We ran PBE on a 2D form of ordered AsBrCl₀.₅I₁.₅ (remark: doubtful) and found that its electron affinity (EA) is 4.04 eV.
When tetragonal TaWCo₆ [P4/mmm] is calculated with r2SCAN, the mean atomic volume is 11.5 Å3/atom.